Simulation summary

[the Boltzmann equation for a metal (r2SCAN, scaled by Ziman's formula, with PBEsol's spin-orbit correction)] InTe [Fm-3m], spin-orbit: if heavy: r2SCAN Ziman electron-phonon resistivity at 77 K, SOC-corrected where applicable = 5.45 μΩ cm
[the Boltzmann equation for a metal (r2SCAN, scaled by Ziman's formula, with PBEsol's spin-orbit correction)] Zn2PtSc3 [P-3m1]: r2SCAN Ziman electron-phonon resistivity at 77 K, SOC-corrected where applicable = 9.99 μΩ cm
[the Boltzmann equation for a metal (r2SCAN, scaled by Ziman's formula, with PBEsol's spin-orbit correction)] SnV8 [I4/mmm]: r2SCAN Ziman electron-phonon resistivity at 77 K, SOC-corrected where applicable = 10.30 μΩ cm
[the Boltzmann equation for a metal (r2SCAN, scaled by Ziman's formula, with PBEsol's spin-orbit correction)] ZrHfC [Imma], spin-orbit: if heavy: r2SCAN Ziman electron-phonon resistivity at 77 K, SOC-corrected where applicable = 3.49 μΩ cm
[the Boltzmann equation for a metal (r2SCAN, scaled by Ziman's formula, with PBEsol's spin-orbit correction)] Sc5SbSe4 [Immm]: r2SCAN Ziman electron-phonon resistivity at 77 K, SOC-corrected where applicable = 10.96 μΩ cm
[the Boltzmann equation for a metal (r2SCAN, scaled by Ziman's formula, with PBEsol's spin-orbit correction)] Sn2Pd8Ge [P4/mmm]: r2SCAN Ziman electron-phonon resistivity at 77 K, SOC-corrected where applicable = 3.86 μΩ cm
[the Boltzmann equation for a metal (r2SCAN, scaled by Ziman's formula, with PBEsol's spin-orbit correction)] Hf3C2S [P63/mmc]: r2SCAN Ziman electron-phonon resistivity at 77 K, SOC-corrected where applicable = 2.33 μΩ cm
[the Boltzmann equation for a metal (r2SCAN, scaled by Ziman's formula, with PBEsol's spin-orbit correction)] kagome metal Bi5Ti3Cs: r2SCAN Ziman electron-phonon resistivity at 77 K, SOC-corrected where applicable = 8.24 μΩ cm
[the Boltzmann equation for a metal (r2SCAN, scaled by Ziman's formula, with PBEsol's spin-orbit correction)] LuB2C2 [P4/mbm]: r2SCAN Ziman electron-phonon resistivity at 77 K, SOC-corrected where applicable = 1.67 μΩ cm
[the Boltzmann equation for a metal (r2SCAN, scaled by Ziman's formula, with PBEsol's spin-orbit correction)] NaCl-type gallium(II) telluride: r2SCAN Ziman electron-phonon resistivity at 77 K, SOC-corrected where applicable = 3.60 μΩ cm
[the Boltzmann equation for a metal (r2SCAN, scaled by Ziman's formula, with PBEsol's spin-orbit correction)] ZrSi2-type hafnium disilicide: r2SCAN Ziman electron-phonon resistivity at 77 K, SOC-corrected where applicable = 1.93 μΩ cm
[the Boltzmann equation for a metal (r2SCAN, scaled by Ziman's formula, with PBEsol's spin-orbit correction)] AlTaGe [Fdd2]: r2SCAN Ziman electron-phonon resistivity at 77 K, SOC-corrected where applicable = 2.93 μΩ cm
[the Boltzmann equation for a metal (r2SCAN, scaled by Ziman's formula, with PBEsol's spin-orbit correction)] AlRe4Ti5 [P4/m], spin-orbit: if heavy: r2SCAN Ziman electron-phonon resistivity at 77 K, SOC-corrected where applicable = 4.39 μΩ cm
[the Boltzmann equation for a metal (r2SCAN, scaled by Ziman's formula, with PBEsol's spin-orbit correction)] TaZrC2 [R-3m]: r2SCAN Ziman electron-phonon resistivity at 77 K, SOC-corrected where applicable = 1.94 μΩ cm
[the Boltzmann equation for a metal (r2SCAN, scaled by Ziman's formula, with PBEsol's spin-orbit correction)] Pb2Y [Cmcm]: r2SCAN Ziman electron-phonon resistivity at 77 K, SOC-corrected where applicable = 15.34 μΩ cm
[the Boltzmann equation for a metal (r2SCAN, scaled by Ziman's formula, with PBEsol's spin-orbit correction)] SnAg2Ba2 [Immm], spin-orbit: if heavy: r2SCAN Ziman electron-phonon resistivity at 77 K, SOC-corrected where applicable = 12.09 μΩ cm